crystal  case  method  remark  result
substitutional point defect Fe_B in an unsupported h-BN monolayer  -  dielectric-dependent range-separated hybrid r²SCAN  the conduction band edge is a weakly bound state; such values missed their lab check  (0/+) thermodynamic transition level below the conduction band edge 7.08 eV; (−/0) thermodynamic transition level below the conduction band edge 2.81 eV
interstitial H in amorphous In2O3 (in cells of 150 atoms)  150-atom sample no. 1  DFT (r2SCAN)  a learned potential made the glass; not checked against measurements; the RPA puts such levels lower in energy; the trap may ionise in a larger cell  CTL (+1/-1) depth from the CBM, most stable site at each charge -1.04 eV
substitutional nitrogen impurity (N_O) in an amorphous oxide of In and Ga in the atomic ratio 1:5  at an O site originally bonded to Ga at 1.84 Å, Ga at 1.85 Å, Ga at 2.14 Å  DD-PBE0  a learned potential made the glass; not checked against measurements, and a related check on crystals missed; one site in one model  (−/+) thermodynamic transition level below the conduction band edge 1.36 eV; (−/+) thermodynamic transition level above the valence band edge 3.04 eV
N on O's site in amorphous Ga-Zn oxide (Ga:Zn = 1:2)  at an O site originally bonded to Ga at 1.89 Å, Ga at 1.95 Å, Zn at 2.09 Å, Zn at 2.15 Å  HSE06 (relaxed in HSE06)  a learned potential made the glass; not checked against measurements, and a related check on crystals missed; one site in one model; may include the glass's own relaxation  (0/+) thermodynamic transition level below the conduction band edge 0.64 eV; (−/0) thermodynamic transition level below the conduction band edge 1.22 eV; (−/+) thermodynamic transition level above the valence band edge 1.89 eV; (0/+) thermodynamic transition level above the valence band edge 2.17 eV; (−/0) thermodynamic transition level above the valence band edge 1.60 eV